Calculated properties

When an adatom of W on free-standing monolayer WS2 (2H) under 4% biaxial tension is calculated with rev-vdW-DF2 (remark: a further charge may be stable), the ground-state charge for electron chemical potential at midgap is 0.00 e.
When Se on S's site beside a vacancy of S across the layer in free-standing monolayer 2H-MoS₂ is calculated with r2SCAN+rVV10, the ground-state charge for electron chemical potential at midgap is 0.00 e.